First-principles data

Task: estimate the SevenNet-l3i5+D3(BJ) (machine-learned potential) result for Ca2HgSn(110) (space group Fm-3m) (t_film = 13.3 Å).
Answer: surface energy per unit area 0.6 J/m2

Task: estimate the GGA-PBEsol result for Sr5S4Se(100) (space group C2/m) (t_film = 18.4 Å).
Answer: surface energy per unit area 1.2 J/m2

Task: estimate the HSE result for the (101) surface of Ir2PdGa3 (space group P4/mmm) (11.2 Å film) (remark: doubtful: it includes the strain energy of another functional's geometry).
Answer: surface energy per unit area 1.9 J/m2

Task: estimate the HSE12s result for TiNbMo4Ru2(10-10) (space group R-3m) (t_film = 5.1 Å) (remark: doubtful: it includes the strain energy of another functional's geometry).
Answer: surface energy per unit area 2.5 J/m2

Q: What does GGA-PBEsol give for the (110) surface of TaV2Ru (space group F-43m) (6.5 Å film)?
A: The surface energy per unit area is 3.0 J/m2.

Q: What does r²SCAN give for Ti3MoCu2(110) (space group P4/mmm) (t_film = 8.9 Å)?
A: The surface energy per unit area is 2.1 J/m2.

Task: estimate the r²SCAN+D3(BJ)+SOC result for Ga5NPAs3(010) (space group Cm) (t_film = 7.6 Å) (remark: doubtful: it includes the strain energy of another functional's geometry).
Answer: surface energy per unit area 0.8 J/m2

Q: What does GGA-PBEsol give for Ni3Sn2Sb(100) (space group Cmcm) (t_film = 11.8 Å)?
A: The surface energy per unit area is 1.4 J/m2.

Q: What does r²SCAN+rVV10 give for LaNiGeN(100) (space group P4/nmm) (t_film = 7.6 Å)?
A: The surface energy per unit area is 1.6 J/m2.

Task: estimate the DFT-LDA result for the (110) surface of Ba2Sn3O8 (space group C2/m) (5.7 Å film) (remark: doubtful: it includes the strain energy of another functional's geometry).
Answer: surface energy per unit area 1.0 J/m2

Q: What does r²SCAN give for BaZn2(110) (space group Imma) (t_film = 6.3 Å) (remark: doubtful: it includes the strain energy of another functional's geometry)?
A: The surface energy per unit area is 0.6 J/m2.

Q: What does PET-OMat-S (machine-learned potential) give for LaRuSn3(100) (space group I4mm) (t_film = 7.1 Å)?
A: The surface energy per unit area is 0.8 J/m2.

Q: What does HSE give for K3Cl2I(11-20) (space group P-3m1) (t_film = 11.4 Å)?
A: The surface energy per unit area is 0.2 J/m2.

Task: estimate the GGA-PBEsol result for AuAsO4(100) (space group I-4) (t_film = 15.1 Å).
Answer: surface energy per unit area 0.3 J/m2

Task: estimate the GGA-PBEsol result for Zr2PdSi2(100) (space group Immm) (t_film = 5.7 Å).
Answer: surface energy per unit area 2.3 J/m2

Q: What does r²SCAN+SOC give for Hf3Ge2(101) (space group P4/mbm) (t_film = 9.7 Å) (remark: doubtful: it includes the strain energy of another functional's geometry)?
A: The surface energy per unit area is 2.3 J/m2.

Task: estimate the r²SCAN result for Zr4FeGa(110) (space group P4/mcc) (t_film = 4.6 Å).
Answer: surface energy per unit area 1.7 J/m2

Task: estimate the r²SCAN result for InSnSb(11-20) (space group R3m) (t_film = 6.3 Å).
Answer: surface energy per unit area 0.3 J/m2

Task: estimate the HSE12s result for MgSi2O5(001) (space group Cmcm) (t_film = 9.6 Å) (remark: doubtful: it includes the strain energy of another functional's geometry).
Answer: surface energy per unit area 0.9 J/m2

Task: estimate the DFT-LDA result for TaIrZn2(100) (space group I-4m2) (t_film = 10.4 Å) (remark: doubtful: it includes the strain energy of another functional's geometry).
Answer: surface energy per unit area 2.3 J/m2

Q: What does EAM (force field) give for PtAg3(311) (space group Pm-3m) (t_film = 7.3 Å)?
A: The surface energy per unit area is 1.4 J/m2.

Task: estimate the r²SCAN result for Sc2InN(10-10) (space group P63/mmc) (t_film = 14.0 Å).
Answer: surface energy per unit area 1.8 J/m2

Task: estimate the GGA-PBEsol result for Fr2Na3I5(010) (space group C2/m) (t_film = 7.4 Å).
Answer: surface energy per unit area 0.2 J/m2

Task: estimate the r²SCAN result for Mo3InS3(0001) (space group P63/m) (t_film = 11.1 Å) (remark: doubtful: the cells may differ in a second way, such as a distortion that only some of them made, so their differences needn't come from the stated change).
Answer: surface energy per unit area 1.0 J/m2